First-principles data

At the DFT (r2SCAN) level, ScZn2Ge3 (R-3m) shows a density ρ of 5.55 g/cm^3, an energy relative to competing phases of 94 meV/atom, a crystal binding energy relative to isolated atoms of 3.32 eV/atom and a D(EF) of 0.46 per eV per atom. According to DFT (r2SCAN), CaPbO3 (R3c) has a density ρ of 6.92 g/cm^3, an energy relative to competing phases of 25 meV/atom and a crystal binding energy relative to isolated atoms of 4.62 eV/atom.